[ωB97M-V//ωB97X-D3(BJ)] gaseous CH2=CF, name: 1-fluorovinyl radical: weight of C-centered 2p orbitals in the relaxed anion's excess-electron orbital = 55 %, weight of C-centered 2s orbitals in the relaxed anion's excess-electron orbital = 23 %, weight of F-centered 2p orbitals in the relaxed anion's excess-electron orbital = 11 %, weight of H-centered 1s orbitals in the relaxed anion's excess-electron orbital = 6 %, portion of the geometry-optimised anion's extra-electron orbital falling outside the shells occupied in the free atoms = 6 %, RMS orbital radius of the additional electron in the relaxed negative ion = 1.4 Å
[rev-vdW-DF2] acac-release step SiHOC(CH3)(CHC(CH3)(O))* ⟶ acac* + SiH* at the Mo(110) surface, acac: acetylacetonate (remark: this method missed its lab check): forward activation barrier from the adsorbed reactant = 0.03 eV
[r2SCAN+rVV10] a 2-atom Mo cluster on bare Si(100), with buckled dimers (p(2×2)), unreacted with the surface (remark: this method missed its lab check; may include a change of the surface itself; an atom lies within the surface; rests on an intact structure that is metastable against reacting with the surface): energy of the heaped or upright form less the flat-lying form = 1.30 eV
[HSE06 on r2SCAN geometries] amorphous In-Ga-Zn oxide (In:Ga:Zn = 2:1:3), Ga atom (bonded to 5 O; to 4 O without the defect; 3.83 Å from the defect) at an O vacancy holding one H (charge -1; as H on metal; the missing O was bonded to 2 In and 2 Zn; nearest metals Zn at 1.9 Å, In at 1.9 Å, Zn at 2.3 Å, In at 2.6 Å and Zn at 3.7 Å) (remark: such values missed their lab check; a learned potential made the glass; it may ionize in a larger cell; metals trap two of the electrons, and in HSE06 such forms are almost never as stable as charge +1; the sign means little, as η is near 1): C_Q(⁷¹Ga) = -9.5 MHz
[r2SCAN] Al3Y [P63/mmc, hexagonal], Y_Al-V_Al pair (remark: this method missed its lab check on diffusion in compounds): in-plane migration energy E_m (⊥ c) = 2.55 eV, E_a for diffusion in the a–b plane, formation energy included, stoichiometric material at 300 °C = 6.18 eV, migration energy along the c axis = 1.51 eV, activation energy for diffusion along c (formation + migration), stoichiometric crystal at 300 °C = 5.13 eV
[r2SCAN on r2SCAN+rVV10 geometries] hydroxylated monoclinic HfO2(001), with 7.6 bridging OH per nm², surface O atom (bonded to H and 2 Hf, and to Mo of the adsorbate; 0.2 Å above the adsorbate-free surface's top heavy atom) beside the adsorbed product of the step O-H* + MoO2Cl2 → O-MoO2Cl* + HCl, coverage 0.95 per nm² (remark: the product may have lower forms): Bader charge on O in the ground state = -1.33 e, QTAIM charge of O in the presence of the core hole, including the hole's charge = -0.83 e
[rev-vdW-DF2//r2SCAN+rVV10] clean Si(001)-(2×1), reaction SiH3CH3(g) → SiH2CH3* + H* (dissociative adsorption; SiH2CH3 goes to the Ge atom and H to the Si atom) at neighbouring atoms of two dimers in one row (bare Si and bare Ge), 2.36 nm² surface cell (remark: not checked against measurements): adsorption energy of the reactant before it reacts (negative values mean binding) = -0.50 eV
[HSE06] HfZrO4 [Pc], W on Hf's site, net spin 2 μB at charge 0 and 3 μB at charge -1 (remark: the host also self-traps holes; from an extrapolated curve; such barriers missed their lab check, and real ones can be far lower): Marcus-theory energy barrier to hole capture, initial charge -1 = 2.19 eV
[HSE06 on r2SCAN geometries] reduced-density amorphous InGaZnO4 (ρ = 4.75 g cm⁻³), O atom (bonded to 1 In, 1 Ga and 2 Zn at 1.91 to 2.14 Å), quenched structure 2, no defects (remark: such values missed their lab check; a learned potential made the glass; the sign means little, as η is near 1): ¹⁷O quadrupolar coupling constant C_Q = -1.46 MHz
[PBEsol ΔSCF on r2SCAN+rVV10 geometries] bare (100) face of TiN, F atom (bonded to Ti of the surface) of reacted hexafluoroacetylacetone (enol) (split into C5H2F5O2 (on Ti) and F (on Ti)), at a coverage of 0.86/nm² (remark: its lab check passed, but had no case like this; other products may be lower): F 1s binding energy (referenced to the Fermi level, calibrated to one measured line) = 683.88 eV
[ωB97M-V//ωB97X-D3(BJ)] anion dissociation (AlH2I⁻ → AlHI⁻ + H, gas phase) (remark: not checked against measurements): ΔE_diss(0 K) = 2.37 eV
[optB88-vdW//r2SCAN+rVV10] clean cobalt (0001) surface, reaction AlMe2(OiPr) → C5H12AlO* + H* (by C-H scission; AlMe2(OiPr) = isopropoxodimethylaluminium), 0.84 nm² supercell (remark: r2SCAN+rVV10 missed its lab check on barriers): transition-state energy relative to the adsorbed state = 0.43 eV, transition-state energy referenced to the reactants at infinite separation = -1.26 eV